| Compound | System | Theory | Remark | O 1s BE shift vs. mean O BE of the defect-free film [eV] |
|---|---|---|---|---|
| amorphous 2:1:1 indium-gallium-zinc oxide | O atom (neighbours Ga at 2.03 Å (which has 5 O), In at 2.11 Å (5 O), In at 2.14 Å (5 O), In at 2.24 Å (4 O); 2.49 Å from the defect) at an O vacancy holding one H (charge +1; as H on metal; the missing O was bonded to 3 In; nearest metals In at 1.9 Å, In at 2.1 Å, In at 2.3 Å, In at 3.1 Å and Ga at 3.3 Å) | r²SCAN ΔSCF | not checked against measurements; a learned potential made the glass; without the cell's charged background, about 0.2 eV higher per unit of positive charge | 0.31 |
| amorphous 1:4:1 indium-gallium-zinc oxide | O atom (neighbours Ga at 1.85 Å (which has 4 O), In at 2.06 Å (4 O), Zn at 2.06 Å (4 O); 3.37 Å from the defect) at an O vacancy (charge +2; the missing O was bonded to 1 In, 1 Ga and 1 Zn; nearest metals Ga at 2.0 Å, Zn at 2.3 Å, In at 2.8 Å, Ga at 3.1 Å and Zn at 3.1 Å) | LAK ΔSCF on r²SCAN geometries | not checked against measurements; a learned potential made the glass; includes a lasting rearrangement of the glass; without the cell's charged background, about 0.2 eV higher per unit of positive charge | 0.25 |